formula & space group & method & result \\
\hline
Rb3Sr(PO4)2 & C2/m & DFT (r2SCAN) & magnetisation 0.049 T \\
FeIr3 & P4/mmm & DFT (r2SCAN) & mean interband ε2 from 800 to 2500 nm 88 \\
C17H15BrO & P-1 & r2SCAN+rVV10 & nearest neighbours (C–H) 1.08 Å; nearest neighbours (C–O) 1.23 Å; nearest neighbours (C–C) 1.35 Å; nearest neighbours (C–Br) 1.90 Å \\
ordered Cs0.75Rb0.25O2 & I-42m & r2SCAN+rVV10 shifted to the HSE06 gap & refractive index at long wavelengths 1.55; electronic permittivity 2.39; refractive index at 589 nm 1.59; birefringence at long wavelengths 0.045; birefringence at 589 nm 0.016; onset of direct absorption at 1 per μm 2.56 eV \\